Simulation summary

Ti4IrAu (P4/mmm), (101) facet, 11.6 Å thick / PBEsol / work function 3.34 eV
Sc3SeS2 (Immm), (001) surface, 16.7 Å film / LDA (remark: doubtful: it includes the strain energy of another functional's geometry) / surface energy 1.48 J/m²
Mg6Bi2N (Fm-3m), (111) facet, 10.4 Å thick / r2SCAN / surface energy 0.51 J/m²
Nb5Ru (P4/mmm), (110) facet, 6.8 Å thick / PBEsol / work function 4.54 eV
Ru3PdAl4 (Pmmm), neutral Pd-on-Al antisite (next to 6 Al, 2 Pd and 6 Ru), supercell size: 32 atoms / PBEsol / density of states within about 0.4 eV of the Fermi level 0.527 states/eV per atom
Au2Ag3 (Immm), (010) facet, 8.2 Å thick / r2SCAN+rVV10 (remark: doubtful) / density of states within about 0.2 eV of the Fermi level 0.247 states/eV per atom
Ba2MgS2Br2 (Fmmm) / HSE06 / volume 29.3 Å³ per atom
Hf2Nb2CN2 (Imm2) / PBEsol / elastic Debye temperature 515.1 K
Y3Au4Si4 (Immm), neutral Si-on-Au antisite (4-fold site), 33-atom cell, from the pure elements / r2SCAN / formation energy 1.08 eV
Ga4N3P (R3m), neutral P vacancy, supercell size: 32 atoms / rev-vdW-DF2 / density of states within about 0.4 eV of the Fermi level 0.137 states/eV per atom
Sc6GeS5 (C2/m), P-for-S substitution (site 3 of 3), substitution level 1/20 / r2SCAN+rVV10 / density of states within about 0.4 eV of the Fermi level 0.422 states/eV per atom
Cs2PdTeO6 (P-3m1), (11-20) facet, 9.6 Å thick / HSE06 / computed band gap 3.28 eV
RbCaCl3 (P4/mbm), (100) surface, 3.7 Å film / WC / ionization energy 6.17 eV
BaZn2Sb2 (P4/nmm), (100) surface, 10.1 Å film / r2SCAN / work function 3.59 eV
Fe2Ga3 (P-3m1), (0001) facet, 19.5 Å thick / HSE06 / magnetic moment 1.06 μB per atom
MgScIr2Ga2, slab cut parallel to the (11-20) plane, ~9 Å thick / PBEsol / computed band gap 0.00 eV